The reaction N-H* + MoO2(acac)2 → N-MoO2(acac)* + Hacac (MoO2(acac)2 = bis(acetylacetonato)dioxomolybdenum) at a full inhibitor layer of acetylacetone (enol) (bound by Hacac + NH2* → C5H7O2* + NH3; 3.4 per nm²), less one molecule per cell, on amorphous Si3N4 with 4.3 NH2 and 4.3 NH per nm² (1.16 nm² cell, gas at 10 Pa) was studied in transition-state theory on rev-vdW-DF2//r2SCAN+rVV10 (remark: not checked against measurements; crowded by its periodic images; its edge-sharing tetrahedra may be unusually reactive; one patch of a glass that a learned potential made; the slab has a lower form; with estimated vibrations), where its Arrhenius activation energy of the reaction from the adsorbed state (250 °C) equals 2.06 eV and its log10 of the rate constant of the reaction from the adsorbed state in s⁻¹ (250 °C) equals -8.2.
Within transition-state theory on HSE06-D3(BJ)//r2SCAN+rVV10, the reaction O-H* + Mo(C6H6)2 → O-Mo(C6H6)(C6H6·H)* on non-crystalline SiO2 with 4.1 surface OH groups per square nanometer (10 Pa gas pressure, 1.45 nm² cell) (remark: r2SCAN+rVV10 missed its lab check on sticking probabilities; a lower path may exist; one patch of a glass that a learned potential made; the slab has a lower form) is found to have a Arrhenius activation energy of the reaction from the adsorbed state (250 °C) of 1.13 eV, a log10 of the rate constant of the reaction from the adsorbed state in s⁻¹ (250 °C) of 1.4 and a log10 of the reverse rate constant in s⁻¹ (250 °C) of 4.6.
The reaction Ru(tmm)(CO)3 → Ru(tmm)(CO)2* + CO* (Ru(tmm)(CO)3 = tricarbonyl(trimethylenemethane)ruthenium) at a full inhibitor layer of pentanenitrile (bound by BuCN → C5H8N* + ½ H2; 2.5 per nm²) on clean Ru(0001) surface (10 Pa gas pressure, 1.57 nm² cell) was studied in transition-state theory on r2SCAN+rVV10 (remark: not checked against measurements; from a constrained structure, not a true saddle; the inhibitors move aside, over an unknown barrier; the top may be a constrained point on the way into the layer; with estimated vibrations), where its Arrhenius activation energy of the reaction from the adsorbed state (250 °C) equals 0.76 eV, its log10 of the prefactor of the reaction from the adsorbed state in s⁻¹ (250 °C) equals 12.8, its log10 of the rate constant of the reaction from the adsorbed state in s⁻¹ (250 °C) equals 5.5, its log10 of the reverse rate constant in s⁻¹ (250 °C) equals 1.9 and its log10 of the forward rate per site in s⁻¹, ignoring the reverse reaction (250 °C) equals -2.0.
The reaction O-H* + Hf(OtBu)4 → O-Hf(OtBu)3* + tBuOH (Hf(OtBu)4 = tetrakis(tert-butoxo)hafnium) at a full inhibitor layer of trimethoxy(propyl)silane (bound by Si(nPr)(OMe)3 + H* → SiC5H13O2* + CH4O; 2.5 per nm²), less one molecule per cell, on non-crystalline HfO2 with 6.7 surface OH groups per square nanometer (10 Pa gas pressure, 1.19 nm² cell) was studied in transition-state theory on HSE06-D3(BJ)//r2SCAN+rVV10 (remark: not checked against measurements; crowded by its periodic images; from a constrained structure, not a true saddle; one patch of a glass that a learned potential made; the top may be a constrained point on the way into the layer; with estimated vibrations), where its Arrhenius activation energy of the reaction from the adsorbed state (250 °C) equals 1.25 eV and its log10 of the rate constant of the reaction from the adsorbed state in s⁻¹ (250 °C) equals -3.3.
The reaction O-H* + SiMe3(NMe2) → O-SiMe3* + HNMe2 (SiMe3(NMe2) = (dimethylamino)trimethylsilane) on non-crystalline Al2O3 with 7.2 surface OH groups per square nanometer (10 Pa gas pressure, 1.11 nm² cell) was studied in transition-state theory on HSE06-D3(BJ)//r2SCAN+rVV10 (remark: r2SCAN+rVV10 missed its lab check on sticking probabilities; a higher saddle may lie on the way; one patch of a glass that a learned potential made; the saddle may be that of another motion; the slab has a lower form), where its Arrhenius activation energy of the reaction from the adsorbed state (250 °C) equals 0.80 eV, its log10 of the rate constant of the reaction from the adsorbed state in s⁻¹ (250 °C) equals 5.5, its log10 of the reverse rate constant in s⁻¹ (250 °C) equals 12.6 and its log10 of the reaction probability per collision (250 °C) equals -5.0.
The reaction C3H9Si* + H2O → C3H10Si + OH* at a full inhibitor layer of chlorotrimethylsilane (bound by SiMe3Cl → SiC3H9* + Cl*; 2.0 per nm²) on clean W(110) surface (10 Pa gas pressure, 1.48 nm² cell) was studied in transition-state theory on r2SCAN+rVV10 (remark: this method missed its lab check on layers' densities and losses; includes a rearrangement of the surface; the products lie above the transition state), where its Arrhenius activation energy of the reaction from the adsorbed state (250 °C) equals 0.23 eV, its log10 of the prefactor of the reaction from the adsorbed state in s⁻¹ (250 °C) equals 12.6 and its log10 of the rate constant of the reaction from the adsorbed state in s⁻¹ (250 °C) equals 10.4.